Calculated properties

Sr2AlRhO6 (space group Fm-3m) by r2SCAN, from the Fermi surface → mean plasma frequency 2.10 eV
tetragonal CuAlAs<sub>4</sub> (space group P4<sub>1</sub>, #76) by r2SCAN meta-GGA → formation energy -0.18 eV/atom
KMgBr3 (space group R-3) by r2SCAN+rVV10 → strongest Raman line above 50 cm⁻¹ 154 cm⁻¹, scattering efficiency of the strongest Raman line above 50 cm⁻¹ 18.0 10⁻⁹ per cm and steradian, scattering efficiency of all the Raman lines above 50 cm⁻¹, longitudinal ones aside 43.0 10⁻⁹ per cm and steradian, share of the strongest Raman line in the spectrum's area 42 %, highest vibration at Γ, without the longitudinal shift 270 cm⁻¹
MgGa2GeN4 (space group I-42m), temperature: 300 by Boltzmann equation in r2SCAN+rVV10 → mean lattice thermal conductivity at 300 K by the Boltzmann equation in r2SCAN 94.09 W/(m K), lattice thermal conductivity in r2SCAN with dispersion forces at 300 K in the worst direction 93.6 W/(m K), ratio of the best direction's lattice thermal conductivity to the worst's at 300 K by the Boltzmann equation in r2SCAN 1.01, mean width of the phonons, as a share of their frequency, at 300 K by the Boltzmann equation in r2SCAN 0.40 %, share of the lattice thermal conductivity that is tunnelling between modes at 300 K by the Boltzmann equation in r2SCAN 0.11 %